When the reaction O-H* + W(NtBu)2(NMe2)2 → O-W(NtBu)(NHtBu)(NMe2)2* (addition across a double bond) on α-cristobalite SiO2(101) with 4.9 single silanols per nm² (1.63 nm² cell) is calculated with r2SCAN+rVV10, the highest occupied orbital energy E_HOMO of the unreacted slab (vacuum level at zero) is -8.31 eV, the slab LUMO energy relative to vacuum before the reaction step is -1.60 eV and the surface-normal dipole change per cell (outward positive), from the surface before the step to the adsorbed products is 0.88 e Å.
When the etch step (*N)2SiF2 + H(g) → (*N)SiHF2 + *N• (H• breaking the Si-N back bond, from the Si side; once the site has reacted with 1 HF) on amorphous Si3N4 terminated with 4.3 F atoms and 4.3 NH groups per nm² (at a site with one Si that starts bonded to F at 1.58, F at 1.58, N at 1.72 and N at 1.74 Å, whose 1.74 Å bond breaks, 1.16 nm² cell) is calculated with r2SCAN+rVV10 (remark: one patch of a glass that a learned potential made; one site of one small amorphous model; the surface is metastable, as it has a lower form), the slab valence band maximum (VBM) including surface states, relative to vacuum, before reaction is -6.28 eV and the lowest unoccupied level of the slab relative to the vacuum level before reaction is -2.10 eV.